formula & symmetry & system & functional & result \\
\hline
GaSiSe & R-3m, #166 & - & DFT (PBEsol) & shear elastic modulus 19 GPa; Young modulus 47 GPa \\
BaTi₅O₁₁ & P2₁/c, #14 & gallium incorporated on the titanium sublattice (GaTi) & r2SCAN, against HSE06's band edges & E_C − E_D 3.07 eV; energy separation between the deepest defect level and the nearest band edge 1.22 eV; Ga acceptor level above the valence band maximum 1.22 eV \\